Simulation summary

[PBEsol] BeZnSe2 [I-42d, No. 122]: energy relative to the Pmn21 structure = -10.48 meV/atom